DFT results

crystalline Zr/amorphous Al₂O₃ interface, with 7 O/nm² at the interface; DFT (r2SCAN) (remark: a learned potential made the glass); electrode work function (WF) after interface cleavage 3.639 eV; rigid work of separation 2.498 J/m²
Ir₃Cd/amorphous Al₂O₃ interface; DFT (r2SCAN) (remark: a learned potential made the glass); electrode work function (WF) after interface cleavage 4.187 eV; rigid work of separation 1.161 J/m²
IrSr/amorphous Al₂O₃ interface; DFT (r2SCAN) (remark: a learned potential made the glass); electrode work function (WF) after interface cleavage 2.484 eV; rigid work of separation 1.644 J/m²
largely disordered V3Sr on amorphous Al2O3 with 7 O/nm² between them; DFT (r2SCAN) (remark: a learned potential made the glass); electrode work function (WF) after interface cleavage 2.720 eV
crystalline TiWN₂/amorphous Al₂O₃ interface, with 4.5 O/nm² at the interface; DFT (r2SCAN) (remark: a learned potential made the glass); electrode work function (WF) after interface cleavage 5.836 eV
crystalline MoTa/amorphous Al₂O₃ interface, with 4.5 O/nm² at the interface; DFT (r2SCAN) (remark: a learned potential made the glass); electrode work function (WF) after interface cleavage 4.968 eV; rigid work of separation 2.011 J/m²
crystalline WAlN2 on amorphous HfO2 with 2 O/nm² between them; DFT (r2SCAN) (remark: a learned potential made the glass); electrode work function (WF) after interface cleavage 4.698 eV; rigid work of separation 4.064 J/m²
crystalline Zr₃TaC₄/amorphous Al₂O₃ interface; DFT (r2SCAN) (remark: a learned potential made the glass); electrode work function (WF) after interface cleavage 3.324 eV; rigid work of separation 1.551 J/m²